compound  space group  theory  remark  formation energy [eV per atom]
Rb2NaLaF6  I4/m  OFR2  doubtful: it includes the strain energy of another functional's geometry  -3.27
Ba2Ag2Cu2SeS3  Cm  GGA-PBEsol  -  -0.91